DFT results

Within MEAM (force field), CoAl3 in P4/mmm (+1.6% biaxial strain in the (001) plane) is found to have a volume of 14 Å³ per atom.
CaZnO2 in P3m1 (under 0.5 GPa pressure) was studied in DFT (PBE), where its volume equals 15 Å³ per atom.
Within MACE-MPA-0 (machine-learned potential), Zr2CSn MAX phase is found to have a volume of 18 Å³ per atom.
HfNbTi2O8 in C222 was studied in DFT (PBEsol), where its volume equals 12 Å³ per atom.